r2SCAN-D4//ωB97X-D3(BJ) gives the gas-phase dissociative electron attachment e⁻ + Sb(SH)3 → Sb(SH)2 + SH⁻ (remark: not checked against measurements) a thermochemical onset at 0 K of 0.27 eV.